Simulation summary

formula & space group & system & functional & result \\
\hline
Mg1 O5 Pb2 & Cmcm, orthorhombic & Ti-on-Pb substitution (TiPb) & r2SCAN, against HSE06's band edges & donor ionisation energy (EC − ED) 0.74 eV; energy separation between the deepest defect level and the nearest band edge 0.71 eV \\
rock-salt PbSe & Fm-3m & interstitial C & r2SCAN+rVV10, against HSE06's band edges & donor ionisation energy (EC − ED) 0.56 eV; acceptor energy level EA measured from the top of the valence band 0.56 eV; energy separation between the deepest defect level and the nearest band edge 0.16 eV \\
barium trimolybdate & P21/c, monoclinic & Ti-on-Mo substitution (TiMo) & r2SCAN, against HSE06's band edges & donor ionisation energy (EC − ED) 1.54 eV; acceptor energy level EA measured from the top of the valence band 2.32 eV; energy separation between the deepest defect level and the nearest band edge 1.54 eV \\
willemite (zinc silicate) & - & Ag-on-Zn substitution (AgZn) & r2SCAN, against HSE06's band edges & donor ionisation energy (EC − ED) 3.83 eV; acceptor energy level EA measured from the top of the valence band 2.27 eV; energy separation between the deepest defect level and the nearest band edge 2.27 eV; defect emission peak energy 1.43 eV; classical energy barrier to non-radiative capture at the defect 0.45 eV \\